Q: What does BLYP give for TaNbO5 [Pm] (at 10 GPa)?
A: The calculated band gap is 2.21 eV.

Q: What does r2SCAN give for V$_4$ZnC$_2$As [P-6m2, No. 187] (-1.5% [11-20] uniaxial strain)?
A: The calculated band gap is 0.00 eV.

Q: What does HSE06 give for Ag$_2$MgSiS$_4$ [Pmn2$_1$, No. 31]?
A: The calculated band gap is 2.84 eV.

Task: estimate the evGW@r2SCAN result for Na$_2$La$_2$SbCl$_5$ [I4/mmm, No. 139] (under an applied pressure of 1 GPa).
Answer: calculated band gap 0.23 eV

Task: estimate the GW (G₀W₀@r2SCAN) result for Zn$_2$HgSe$_2$Te [Cm, No. 8].
Answer: calculated band gap 1.33 eV

Task: estimate the HSE06 result for LiH [P63/mmc].
Answer: calculated band gap 2.77 eV

Q: What does OFR2 give for Hg2Y3 [P4/mmm] (at 6 GPa)?
A: The calculated band gap is 0.00 eV.

Task: estimate the r2SCAN+rVV10 result for HfZrTaS6 [P3m1] (at 0.5 GPa).
Answer: calculated band gap 0.00 eV

Task: estimate the rMS-RPBEl result for Pb$_3$Mg$_3$S$_2$Se$_4$ [Cm, No. 8].
Answer: calculated band gap 1.46 eV

Task: estimate the LDA result for Ge3SSe3Te2 [P3m1].
Answer: calculated band gap 0.00 eV

Task: estimate the rVV10 result for C$_{10}$H$_{24}$P$_2$O$_4$ [C2/m, No. 12].
Answer: calculated band gap 3.21 eV

Task: estimate the PBEsol result for PbSn$_4$CdSe$_6$ [P2/m, No. 10] (at the lattice parameters of PbSn$_4$ZnSe$_6$).
Answer: calculated band gap 0.00 eV